Computed values

- Mg<sub>2</sub>Cd<sub>3</sub>S<sub>3</sub>Se<sub>2</sub> [R3m, #160]: AM05 (remark: doubtful: it includes the strain energy of another functional's geometry) enthalpy of formation -0.85 eV/atom
- LiBa<sub>2</sub>CuSb<sub>2</sub> [P-6m2, #187]: HSE12s computed E<sub>g</sub> (direct) 0.978 eV
- Pb<sub>5</sub>ZnS<sub>3</sub>Se<sub>3</sub> [R3, #146]: GGA-PBEsol (remark: without LO-TO splitting) top zone-centre optical mode 215 cm^-1
- Ag<sub>2</sub>CdSiSe<sub>3</sub>Te [Cm, #8], -1.5% biaxial strain in the (100) plane: HSE computed E<sub>g</sub> (direct) 1.248 eV, strain energy 2.798 meV per atom, average in-plane normal stress (+ tensile, − compressive) -1.076 GPa